Calculated properties

Pt (111), bare, reaction HfCp(NMe2)3 → Hf(NMe2)3* + C5H5* (HfCp(NMe2)3 = (cyclopentadienyl)tris(dimethylamido)hafnium), 1.07 nm² supercell, gas pressure 10 Pa
functional: transition-state theory on r2SCAN+rVV10
remark: this method missed its lab check on sticking probabilities; a lower path may exist; crowded by its periodic images; its electronic state is in doubt; with estimated vibrations
base-10 logarithm of the Arrhenius A factor for reaction from the adsorbed precursor state in s⁻¹ at 250 °C: 14.1
log10 of the forward rate constant from the adsorbed state (s⁻¹) at 250 °C: 1.7